{"compound": "silver bismuth telluride (AgBiTe2)", "space_group": "R-3m", "method": "hybrid DFT (HSE06)", "calculated least direct gap [eV]": 1.38, "measured": "AgBiTe2 (rocksalt (B1), Fm-3m): band gap 0.3 eV"}
{"compound": "CsFe2AsO3(AsO4)", "space_group": "P1", "method": "r²SCAN+U", "calculated least direct gap [eV]": 1.14}